Simulation summary

r2SCAN+rVV10 run on vitreous MgAl₂O₄, reaction Mg-O + HF → Mg-F + H-O of one molecule with one Mg-O bond, at one 2.01 Å bond picked for a low transition state, with the attacked Mg bonded to 5 O, and the leaving O to 2 Al and 1 Mg at angles of 98° and 151° to the bond, in the product (remark: a learned potential made the glass; other bonds change too; the attacked bond doesn't fully break) finished: q_Bader(attacked Mg) = 1.70 e, atoms-in-molecules (AIM) net charge of the leaving oxygen = -1.55 e, atoms-in-molecules (AIM) net charge of the molecule's fluorine = -0.89 e, Bader charge of the transferred hydrogen = 0.63 e